With r2SCAN meta-GGA, we obtain for Au<sub>2</sub>PtHfSr (space group P2<sub>1</sub>/m) a D<sub>calc</sub> of 12.88 g/cm³, an energy relative to competing phases of 53 meV atom⁻¹, a cohesive energy (E<sub>coh</sub>) of 5.05 eV atom⁻¹ and a DOS at the Fermi level of 0.38 per eV per atom.
Calculations on ordered Cd<sub>0.4</sub>Zn<sub>0.6</sub>O (space group Pmn2<sub>1</sub>) with r2SCAN meta-GGA yield a ΔH<sub>f</sub> of -1.46 eV atom⁻¹.
With r2SCAN+rVV10, we obtain for Cu5Se3 (space group Pmmn) a calculated electronic band gap of 0.00 eV.
Calculations on Ni<sub>4</sub>GdCa<sub>3</sub>Cs<sub>23</sub>F<sub>48</sub> (space group Cm) with r2SCAN+U (remark: the magnetic order is undecided) yield a maximum atomic magnetic moment μ<sub>max</sub> of 6.84 μ_B, a magnetisation μ<sub>0M</sub> of 0.05 T and a min(E<sub>non</sub>-FM) − E<sub>FM</sub> of 0.0 meV per magnetic atom.
With r2SCAN meta-GGA, we obtain for MnIr3Ga2 (space group P-3m1) an atomic volume of 13.9 Å³/atom.
With r2SCAN meta-GGA, we obtain for Pd<sub>4</sub>Ni<sub>2</sub>Sc (space group Pmma) (remark: the magnetic order is undecided) a maximum atomic magnetic moment μ<sub>max</sub> of 0.83 μ_B, a magnetisation μ<sub>0M</sub> of 0.18 T, a magnitude of the spin polarization at the Fermi level of 43 % and a min(E<sub>non</sub>-FM) − E<sub>FM</sub> of 0.0 meV per magnetic atom.
With r2SCAN meta-GGA, we obtain for Zr3Nb2Sn2Ge (space group Ima2) a G of 68 GPa and a modulus of elasticity in tension of 174 GPa.
With r2SCAN meta-GGA, we obtain for Ru<sub>2</sub>MnTi (space group Fm-3m) an atomic volume of 14.0 Å³/atom.
Calculations on InTlSiF<sub>6</sub> (space group P3m1) with r2SCAN+rVV10 yield a magnetic moment of 0.00 Bohr magnetons per atom.
With r2SCAN+U, we obtain for MnSrO<sub>2</sub> (space group P3m1) a stabilisation energy of the lowest-energy order found (collinear or non-collinear) with respect to the candidate's own magnetic order of 4.2 meV per magnetic atom, an energy gain of noncollinear order at fixed geometry of 5.1 meV per magnetic atom, an angle between the closest noncollinear magnetic moments of 120 deg, a stabilisation energy of non-collinear magnetic order with respect to the lowest-energy collinear order of 4.2 meV per magnetic atom, a stabilisation energy of non-coplanar magnetic order with respect to the lowest-energy planar or collinear order of 0.0 meV per magnetic atom and a ΔE = E(FM) − E(lowest order, noncollinear included) of 47 meV per magnetic atom.
With r2SCAN meta-GGA, we obtain for NiAgNa<sub>2</sub>F<sub>6</sub> (space group P2<sub>1</sub>/c) a magnetic moment of 0.00 Bohr magnetons per atom.
Calculations on V<sub>2</sub>B<sub>2</sub>O<sub>5</sub> (space group Pna2<sub>1</sub>) with r2SCAN+U yield a D<sub>calc</sub> of 4.19 g/cm³ and an energy relative to competing phases of 117 meV atom⁻¹.
Calculations on Mo<sub>2</sub>Ru<sub>2</sub>Sc<sub>2</sub>CdCaBa<sub>8</sub>O<sub>24</sub> (space group Pmm2) with r2SCAN+U+rVV10 yield an atomic volume of 13.9 Å³/atom.
Calculations on MoZrO<sub>5</sub> (space group C2/c) with r2SCAN meta-GGA yield a D<sub>calc</sub> of 3.84 g/cm³, an energy relative to competing phases of 88 meV atom⁻¹ and a cohesive energy (E<sub>coh</sub>) of 6.35 eV atom⁻¹.
With r2SCAN meta-GGA, we obtain for Ta<sub>2</sub>MgN<sub>4</sub> (space group Fd-3m) a ΔH<sub>f</sub> of -1.26 eV atom⁻¹.
Calculations on Ag<sub>2</sub>SiO<sub>5</sub> (space group P2<sub>1</sub>) with r2SCAN meta-GGA yield an atomic volume of 12.8 Å³/atom.